DFT (PBE) run on LaMnSi (#129), neutral missing Si atom, 24-atom supercell finished: density of states within about 0.4 eV of the Fermi level = 0.939 states/eV per atom, spin polarisation near the Fermi level = -43.85 %, net spin moment of the cell = 16 μB, largest spin moment on one atom = 2.374 μB
PBE+D3(BJ) run on GaAl3N3P (P3m1), neutral Al-on-Ga antisite, 32-atom cell finished: density of states within about 0.4 eV of the Fermi level = 0.064 states/eV per atom
DFT (PBE) run on Zr3TaC4 (Pm-3m) finished: density of states within about 0.4 eV of the Fermi level = 0.220 states/eV per atom, highest zone-centre vibration of the computed cell = 556.9 cm⁻¹
WC run on TiNbSi4 (P21/m) finished: density of states within about 0.4 eV of the Fermi level = 0.410 states/eV per atom
r2SCAN meta-GGA run on AlAsIn2Sb2 (#156), Si atom occupying an In lattice site (next to 4 Sb), 25% Si doping (remark: doubtful) finished: density of states within about 0.4 eV of the Fermi level = 0.163 states/eV per atom
DFT (PBEsol) run on rhombohedral Sb (R-3m), neutral B interstitial, 32-atom cell finished: density of states within about 0.4 eV of the Fermi level = 0.380 states/eV per atom
DFT-LDA run on Ge5Sn (#44), As atom occupying a Ge lattice site (next to 2 Ge and 2 Sn), biaxial ε_∥ = +1.6% in (100) ({110} in cubic indices), 20% As finished: density of states within about 0.4 eV of the Fermi level = 0.387 states/eV per atom
DFT (PBEsol) run on Si4TaW (#65), Nb atom occupying a Ta lattice site, on 1 of 6 sublattice sites finished: density of states within about 0.4 eV of the Fermi level = 0.253 states/eV per atom